CuAu4Al (space group No. 65) | DFT (r2SCAN) | electrons per atom (filled shells, Cu 3d) 9.8 | band centre from the Fermi level (filled shells, Cu 3d) -2.34 eV | electrons per atom (filled shells, Au 5d) 9.7 | band centre from the Fermi level (filled shells, Au 5d) -4.89 eV | electrons per atom (filled shells, Al 3p) 2.4 | band centre from the Fermi level (filled shells, Al 3p) -4.25 eV
ZrTc2 (space group P63/mmc) | DFT (r2SCAN) | electrons per atom (filled shells, Zr 4d) 2.9 | band centre from the Fermi level (filled shells, Zr 4d) -2.27 eV | electrons per atom (filled shells, Tc 4d) 6.1 | band centre from the Fermi level (filled shells, Tc 4d) -2.75 eV